DFT results

[DFT-PBEsol] PbCdSnTe3 (#44): atomic volume = 30.4 Å^3/atom